First-principles data

formula	case	theory	remark	result
osmium–lead neutral-atom pair in isolation	lowest-energy electronic solution found, interaction potential in units of the bare nucleus–nucleus Coulomb energy	scalar-relativistic r2SCAN	not checked against measurements; lacks spin-orbit coupling, which matters here	screening function (1.2 Å apart) 0.00202; screening function (1.3 Å apart) 0.00142; screening function (1.4 Å apart) 0.000993; screening function (1.5 Å apart) 0.000690; screening function (1.6 Å apart) 0.000474; screening function (1.8 Å apart) 0.000186
tellurium–mercury neutral-atom pair in isolation	lowest-energy electronic solution found, interaction potential in units of the bare nucleus–nucleus Coulomb energy	scalar-relativistic r2SCAN	not checked against measurements	screening function (2.6 Å apart) -1.14e-05
technetium–iodine neutral-atom pair in isolation	lowest-energy electronic solution found, interaction potential in units of the bare nucleus–nucleus Coulomb energy	scalar-relativistic r2SCAN	not checked against measurements	screening function (0.35 Å apart) 0.0929; screening function (0.4 Å apart) 0.0731; screening function (0.45 Å apart) 0.0593; screening function (0.5 Å apart) 0.0491; screening function (0.6 Å apart) 0.0337; screening function (0.7 Å apart) 0.0227
krypton–indium neutral-atom pair in isolation	lowest-energy electronic solution found, interaction potential in units of the bare nucleus–nucleus Coulomb energy	scalar-relativistic r2SCAN	not checked against measurements	screening function (0.3 Å apart) 0.124; screening function (0.35 Å apart) 0.0985; screening function (0.4 Å apart) 0.0796; screening function (0.45 Å apart) 0.0630; screening function (0.5 Å apart) 0.0507; screening function (0.6 Å apart) 0.0346
xenon–tantalum neutral-atom pair in isolation	lowest-energy electronic solution found, interaction potential in units of the bare nucleus–nucleus Coulomb energy	scalar-relativistic r2SCAN	not checked against measurements	screening function (0.9 Å apart) 0.00771; screening function (1 Å apart) 0.00554; screening function (1.1 Å apart) 0.00402
neutral Na atom interacting with a second neutral Na atom in vacuum	lowest-energy electronic solution found, interaction potential in units of the bare nucleus–nucleus Coulomb energy	scalar-relativistic r2SCAN	not checked against measurements	screening function (0.35 Å apart) 0.170; screening function (0.4 Å apart) 0.137; screening function (0.45 Å apart) 0.113; screening function (0.5 Å apart) 0.0939; screening function (0.6 Å apart) 0.0698; screening function (0.7 Å apart) 0.0566
germanium–lutetium neutral-atom pair in isolation	lowest-energy electronic solution found, interaction potential in units of the bare nucleus–nucleus Coulomb energy	scalar-relativistic r2SCAN	not checked against measurements	screening function (0.35 Å apart) 0.0851; screening function (0.4 Å apart) 0.0656; screening function (0.45 Å apart) 0.0516; screening function (0.5 Å apart) 0.0411; screening function (0.6 Å apart) 0.0264; screening function (0.7 Å apart) 0.0169
an isolated pair of neutral Mg and Br atoms	lowest electronic state found, the interaction energy over the bare nuclei's repulsion	scalar-relativistic r2SCAN	not checked against measurements	screening function (2 Å apart) -0.000713; screening function (2.2 Å apart) -0.00109
beryllium–nickel neutral-atom pair in isolation	lowest-energy electronic solution found, interaction potential in units of the bare nucleus–nucleus Coulomb energy	scalar-relativistic r2SCAN	not checked against measurements	screening function (0.8 Å apart) 0.0213; screening function (0.9 Å apart) 0.0136; screening function (1 Å apart) 0.00867; screening function (1.1 Å apart) 0.00536; screening function (1.2 Å apart) 0.00305; screening function (1.3 Å apart) 0.00138
indium–hafnium neutral-atom pair in isolation	lowest-energy electronic solution found, interaction potential in units of the bare nucleus–nucleus Coulomb energy	scalar-relativistic r2SCAN	not checked against measurements; lacks spin-orbit coupling, which matters here	screening function (1.8 Å apart) 0.000347; screening function (2 Å apart) 0.000147; screening function (2.2 Å apart) 3.42e-05; screening function (2.4 Å apart) -2.99e-05; screening function (2.6 Å apart) -6.7e-05
an isolated pair of neutral Rh and Cd atoms	lowest electronic state found, the interaction energy over the bare nuclei's repulsion	scalar-relativistic r2SCAN	not checked against measurements	screening function (1.4 Å apart) 0.00188; screening function (1.5 Å apart) 0.00130; screening function (1.6 Å apart) 0.000884; screening function (1.8 Å apart) 0.000377; screening function (2 Å apart) 0.000117; screening function (2.2 Å apart) -8.33e-06
neutral Xe atom interacting with a second neutral Xe atom in vacuum	lowest-energy electronic solution found, interaction potential in units of the bare nucleus–nucleus Coulomb energy	scalar-relativistic r2SCAN	this method missed its lab check on noble gases' repulsion below 80 eV	screening function (1.4 Å apart) 0.00311; screening function (1.5 Å apart) 0.00247; screening function (1.6 Å apart) 0.00198; screening function (1.8 Å apart) 0.00129; screening function (2 Å apart) 0.000838; screening function (2.2 Å apart) 0.000535
gallium–arsenic neutral-atom pair in isolation	lowest-energy electronic solution found, interaction potential in units of the bare nucleus–nucleus Coulomb energy	scalar-relativistic r2SCAN	not checked against measurements	screening function (1.2 Å apart) 0.00323; screening function (1.3 Å apart) 0.00218; screening function (1.4 Å apart) 0.00144; screening function (1.5 Å apart) 0.000910; screening function (1.6 Å apart) 0.000528; screening function (1.8 Å apart) 7.54e-05
beryllium–oxygen neutral-atom pair in isolation	lowest-energy electronic solution found, interaction potential in units of the bare nucleus–nucleus Coulomb energy	scalar-relativistic r2SCAN	not checked against measurements	screening function (1.2 Å apart) -0.0115
an isolated pair of neutral He and Br atoms	lowest electronic state found, the interaction energy over the bare nuclei's repulsion	scalar-relativistic r2SCAN	not checked against measurements	screening function (0.3 Å apart) 0.177; screening function (0.35 Å apart) 0.146; screening function (0.4 Å apart) 0.123; screening function (0.45 Å apart) 0.104; screening function (0.5 Å apart) 0.0881; screening function (0.6 Å apart) 0.0619
selenium–tin neutral-atom pair in isolation	lowest-energy electronic solution found, interaction potential in units of the bare nucleus–nucleus Coulomb energy	scalar-relativistic r2SCAN	not checked against measurements	screening function (1.3 Å apart) 0.00268; screening function (1.4 Å apart) 0.00183; screening function (1.5 Å apart) 0.00120; screening function (1.6 Å apart) 0.000723; screening function (1.8 Å apart) 9.25e-05; screening function (2 Å apart) -0.000245
carbon–antimony neutral-atom pair in isolation	lowest-energy electronic solution found, interaction potential in units of the bare nucleus–nucleus Coulomb energy	scalar-relativistic r2SCAN	not checked against measurements	screening function (0.2 Å apart) 0.267; screening function (0.25 Å apart) 0.208; screening function (0.3 Å apart) 0.164; screening function (0.35 Å apart) 0.132; screening function (0.4 Å apart) 0.109; screening function (0.45 Å apart) 0.0906
sulfur–xenon neutral-atom pair in isolation	lowest-energy electronic solution found, interaction potential in units of the bare nucleus–nucleus Coulomb energy	scalar-relativistic r2SCAN	not checked against measurements	screening function (0.6 Å apart) 0.0448; screening function (0.7 Å apart) 0.0316; screening function (0.8 Å apart) 0.0230; screening function (0.9 Å apart) 0.0174; screening function (1 Å apart) 0.0133; screening function (1.1 Å apart) 0.0101
germanium–hafnium neutral-atom pair in isolation	lowest-energy electronic solution found, interaction potential in units of the bare nucleus–nucleus Coulomb energy	scalar-relativistic r2SCAN	not checked against measurements	screening function (0.8 Å apart) 0.0111; screening function (0.9 Å apart) 0.00757
manganese–thallium neutral-atom pair in isolation	lowest-energy electronic solution found, interaction potential in units of the bare nucleus–nucleus Coulomb energy	scalar-relativistic r2SCAN	not checked against measurements	screening function (0.7 Å apart) 0.0187; screening function (0.8 Å apart) 0.0125; screening function (0.9 Å apart) 0.00872
an isolated pair of neutral Fe and Sn atoms	lowest electronic state found, the interaction energy over the bare nuclei's repulsion	scalar-relativistic r2SCAN	not checked against measurements	screening function (0.3 Å apart) 0.132; screening function (0.35 Å apart) 0.104; screening function (0.4 Å apart) 0.0828; screening function (0.45 Å apart) 0.0673; screening function (0.5 Å apart) 0.0545; screening function (0.6 Å apart) 0.0347
argon–potassium neutral-atom pair in isolation	lowest-energy electronic solution found, interaction potential in units of the bare nucleus–nucleus Coulomb energy	scalar-relativistic r2SCAN	not checked against measurements	screening function (2.8 Å apart) 0.000134; screening function (3 Å apart) 7.95e-05; screening function (3.25 Å apart) 4.65e-05; screening function (3.5 Å apart) 3.06e-05
magnesium–barium neutral-atom pair in isolation	lowest-energy electronic solution found, interaction potential in units of the bare nucleus–nucleus Coulomb energy	scalar-relativistic r2SCAN	not checked against measurements	screening function (0.5 Å apart) 0.0641; screening function (0.6 Å apart) 0.0458; screening function (0.7 Å apart) 0.0327; screening function (0.8 Å apart) 0.0233; screening function (0.9 Å apart) 0.0170; screening function (1 Å apart) 0.0129
selenium–strontium neutral-atom pair in isolation	lowest-energy electronic solution found, interaction potential in units of the bare nucleus–nucleus Coulomb energy	scalar-relativistic r2SCAN	not checked against measurements	screening function (1.3 Å apart) 0.00360; screening function (1.4 Å apart) 0.00265; screening function (1.5 Å apart) 0.00191; screening function (1.6 Å apart) 0.00135; screening function (1.8 Å apart) 0.000539; screening function (2 Å apart) 1.76e-05
molybdenum–lanthanum neutral-atom pair in isolation	lowest-energy electronic solution found, interaction potential in units of the bare nucleus–nucleus Coulomb energy	scalar-relativistic r2SCAN	not checked against measurements	screening function (0.35 Å apart) 0.0898; screening function (0.4 Å apart) 0.0707; screening function (0.45 Å apart) 0.0572; screening function (0.5 Å apart) 0.0470; screening function (0.6 Å apart) 0.0320; screening function (0.7 Å apart) 0.0215
an isolated pair of neutral Na and Re atoms	lowest electronic state found, the interaction energy over the bare nuclei's repulsion	scalar-relativistic r2SCAN	not checked against measurements	screening function (0.6 Å apart) 0.0331; screening function (0.7 Å apart) 0.0222; screening function (0.8 Å apart) 0.0156
magnesium–potassium neutral-atom pair in isolation	lowest-energy electronic solution found, interaction potential in units of the bare nucleus–nucleus Coulomb energy	scalar-relativistic r2SCAN	not checked against measurements	screening function (1.5 Å apart) 0.00593; screening function (1.6 Å apart) 0.00469; screening function (1.8 Å apart) 0.00312; screening function (2 Å apart) 0.00221; screening function (2.2 Å apart) 0.00160; screening function (2.4 Å apart) 0.00116
an isolated pair of neutral Mn and Xe atoms	lowest electronic state found, the interaction energy over the bare nuclei's repulsion	scalar-relativistic r2SCAN	not checked against measurements	screening function (3.5 Å apart) 1.79e-05; screening function (3.75 Å apart) 9.32e-06
bromine–lutetium neutral-atom pair in isolation	lowest-energy electronic solution found, interaction potential in units of the bare nucleus–nucleus Coulomb energy	scalar-relativistic r2SCAN	not checked against measurements	screening function (1.4 Å apart) 0.00142; screening function (1.5 Å apart) 0.000956; screening function (1.6 Å apart) 0.000613; screening function (1.8 Å apart) 0.000153; screening function (2 Å apart) -0.000110; screening function (2.2 Å apart) -0.000255
zirconium–palladium neutral-atom pair in isolation	lowest-energy electronic solution found, interaction potential in units of the bare nucleus–nucleus Coulomb energy	scalar-relativistic r2SCAN	not checked against measurements; r2SCAN's free Zr atom has a configuration that isn't the lowest in CCSD(T)	screening function (1.6 Å apart) 0.000436; screening function (1.8 Å apart) 6.4e-06; screening function (2 Å apart) -0.000188; screening function (2.2 Å apart) -0.000268
an isolated pair of neutral Si and Cd atoms	lowest electronic state found, the interaction energy over the bare nuclei's repulsion	scalar-relativistic r2SCAN	not checked against measurements	screening function (0.2 Å apart) 0.245; screening function (0.25 Å apart) 0.189; screening function (0.3 Å apart) 0.150; screening function (0.35 Å apart) 0.122; screening function (0.4 Å apart) 0.0983; screening function (0.45 Å apart) 0.0793
rubidium–molybdenum neutral-atom pair in isolation	lowest-energy electronic solution found, interaction potential in units of the bare nucleus–nucleus Coulomb energy	scalar-relativistic r2SCAN	not checked against measurements	screening function (2.4 Å apart) 0.000115; screening function (2.6 Å apart) 4.85e-05; screening function (2.8 Å apart) 8.53e-07; screening function (3 Å apart) -3.32e-05